Calculated properties

With r²SCAN, we obtain for tetragonal GaRh4Mg2Ge (space group P4/mmm) a Vzz(Ge) of 0.27 ×10²¹ V/m², an electric field gradient asymmetry η at the germanium nucleus of 0.00, an abs(CQ) for Ge of 1.27 MHz and a maximum germanium nuclear quadrupole resonance (NQR) frequency of 0.212 MHz.

With r²SCAN, we obtain for tetragonal RhRuYP2 (space group I-4m2) a Vzz(Rh) of -0.33 ×10²¹ V/m², an electric field gradient asymmetry η at the rhodium nucleus of 0.00, a Vzz(P) of 4.01 ×10²¹ V/m² and an electric field gradient asymmetry η at the phosphorus nucleus of 0.31.

Calculations on Sc2IO6 (space group P42/mnm) with r²SCAN yield a Vzz(Sc) of 2.74 ×10²¹ V/m², an electric field gradient asymmetry η at the scandium nucleus of 0.44, an abs(CQ) for Sc of 14.6 MHz, a maximum scandium nuclear quadrupole resonance (NQR) frequency of 3.07 MHz, a Vzz(I) of -3.80 ×10²¹ V/m² and an electric field gradient asymmetry η at the iodine nucleus of 0.19.

Calculations on tetragonal Pt4CrSr2Ge3 (space group P-4m2) with r²SCAN yield a Vzz(Sr) of 1.51 ×10²¹ V/m², an electric field gradient asymmetry η at the strontium nucleus of 0.05, an abs(CQ) for Sr of 11.1 MHz, a maximum strontium nuclear quadrupole resonance (NQR) frequency of 1.85 MHz, a Vzz(Cr) of 0.56 ×10²¹ V/m² and an electric field gradient asymmetry η at the chromium nucleus of 0.00.

Calculations on rhombohedral CsAtCl6 (space group R-3m) with r²SCAN+rVV10 yield a Vzz(Cl) of 22.2 ×10²¹ V/m², an electric field gradient asymmetry η at the chlorine nucleus of 0.12, an abs(CQ) for Cl of 43.9 MHz and a maximum chlorine nuclear quadrupole resonance (NQR) frequency of 22.0 MHz.

Calculations on monoclinic Bi2Ba4S (space group C2/m) with r²SCAN+rVV10 yield a Vzz(Bi) of 19.9 ×10²¹ V/m², an electric field gradient asymmetry η at the bismuth nucleus of 0.16, an abs(CQ) for Bi of 203 MHz, a maximum bismuth nuclear quadrupole resonance (NQR) frequency of 33.8 MHz, a Vzz(S) of -2.04 ×10²¹ V/m² and an electric field gradient asymmetry η at the sulfur nucleus of 0.24.

Calculations on Zr3Ti3GeSi2 (space group P-62m) with r²SCAN yield a Vzz(Zr) of 1.49 ×10²¹ V/m², an electric field gradient asymmetry η at the zirconium nucleus of 0.75, an abs(CQ) for Zr of 6.34 MHz, a maximum zirconium nuclear quadrupole resonance (NQR) frequency of 1.75 MHz, a Vzz(Ti) of 1.95 ×10²¹ V/m² and an electric field gradient asymmetry η at the titanium nucleus of 0.77.

With r²SCAN+U, we obtain for tetragonal NpLi2F8 (space group I4/mmm) a Vzz(Li) of 0.014 ×10²¹ V/m², an electric field gradient asymmetry η at the lithium nucleus of 0.00, an abs(CQ) for Li of 0.013 MHz, a maximum lithium nuclear quadrupole resonance (NQR) frequency of 0.007 MHz, a Vzz(F) of 9.35 ×10²¹ V/m² and an electric field gradient asymmetry η at the fluorine nucleus of 0.07.